First-principles data

CaFe2Si2 in No. 139 by DFT (PBE) → calculated band gap 0.00 eV
Sr2OI2 in No. 72 by r2SCAN+rVV10 → density 4.73 g/cm³, energy above competing phases -9 meV/atom, cohesive energy 4.35 eV/atom